Simulation summary

Co4Ag3Pd (R-3m) / WC (remark: doubtful: it includes the strain energy of another functional's geometry) / mixing enthalpy with respect to R3̄m CoAg and R3̄m CoPd: 7.951 meV/atom
VAlO3 (R-3) / r²SCAN / net magnetic moment μ: 0.4 μB/atom
NbWMo (P3m1), Ag substituting for Mo, 25% Ag / vdW-DF / electronic DOS in a window of about ±0.4 eV centered on the Fermi energy: 0.728 states/eV per atom
cubic Pt (platinum) (No. 225) / PBEsol / electronic DOS in a window of about ±0.4 eV centered on the Fermi energy: 1.501 states/eV per atom
Rh2O3(II)-type indium oxide / PBEsol (remark: doubtful) / reciprocal of the direction-averaged inverse hole effective mass: 2.166 m₀
InGaSe2, sheet / HSE06@PBE / ionization energy: 6.2 eV
Cd9ZnHg2S12 (Cm) / PBEsol / electron band mass: 0.10 m₀
hexagonal MoP (molybdenum phosphide) (No. 187), (112̄0) surface plane, 6.4 Å thick film / PBE (remark: doubtful: it includes the strain energy of another functional's geometry) / E_surf: 2.4 J/m^2
Ga₆Te₂SeS₃, two-dimensional structure / PBEsol (remark: doubtful: it includes the strain energy of another functional's geometry) / mixing energy relative to isostructural Ga₃TeSe₂ and Ga₃TeS₂ sheets: 0.951 meV/atom
MoO3-II (P21/m), sheet, 2 layers / PBEsol / ionization energy: 8.4 eV [measured: MoO3 (Pnma): ionisation energy = 9.5 eV]
CdHg2Te3 (Imm2), (010) surface, 13.8 Å film / r²SCAN (remark: doubtful: it includes the strain energy of another functional's geometry) / E_surf: 0.1 J/m^2
rutile VO2 (P42/mnm) / LDA (remark: doubtful) / electronic DOS in a window of about ±0.2 eV centered on the Fermi energy: 0.815 states/eV per atom
α-sodium carbonate / MACE-MPA-0+D3(BJ) (machine-learned potential) / formation energy from the elements: -1.9 eV atom⁻¹ [measured: Na2CO3 (C2/m): formation enthalpy = -1131 kJ/mol (298 K)]
cubic Fe (iron) (No. 225), (110) surface plane, 9.6 Å thick film / PBEsol (remark: doubtful) / E_surf: 3.6 J/m^2 [measured: Fe (bcc, Im-3m): mean surface energy = 2.1 J/m²]
triclinic In₄Ga₃As₇ (No. 1) / PBEsol / lattice parameter a: 5.908 Å / lattice constant b: 7.220 Å / c: 9.376 Å
trigonal Ga₂SeS (No. 164), two-dimensional structure, layer count 2 / PBE+D3(BJ) / conduction band minimum below the vacuum level: 4.0 eV